Calculated properties

r2SCAN meta-GGA run on tetragonal YZrIr₂Al (I4̄m2, #119) finished: lowest zone-center optical phonon frequency (negative if imaginary) = 85.34 1/cm
r2SCAN meta-GGA run on rhombohedral FeSnF₆ (R3̄, #148) finished: lowest zone-center optical phonon frequency (negative if imaginary) = -609.1 1/cm
HSE06 hybrid DFT run on CaIr2As2 (I4/mmm) finished: lowest zone-center optical phonon frequency (negative if imaginary) = 101.8 1/cm
DFT (PBEsol) run on tetragonal Cu₄TiTe₄ (I4̄2m, #121), uniaxially strained by +1.5% along [110] finished: lowest zone-center optical phonon frequency (negative if imaginary) = 61.77 1/cm
DFT (PBEsol) run on tetragonal In₂AlGaS₄ (I4̄2m, #121) finished: lowest zone-center optical phonon frequency (negative if imaginary) = 45.02 1/cm
DFT (PBEsol) run on CaSi2O5 (C2/c), on the lattice of CaGe2O5 finished: lowest zone-center optical phonon frequency (negative if imaginary) = 108.0 1/cm, mean electronic dielectric constant ε∞ = 3.355, directionally averaged long-wavelength refractive index = 1.832
rVV10 run on monoclinic Te₄Sb₃AsI₄ (Cm, #8) finished: lowest zone-center optical phonon frequency (negative if imaginary) = 36.81 1/cm
r2SCAN meta-GGA run on Tl2CaGeS4 (I-42m) finished: lowest zone-center optical phonon frequency (negative if imaginary) = 23.79 1/cm, mean electronic dielectric constant ε∞ = 6.444, directionally averaged long-wavelength refractive index = 2.538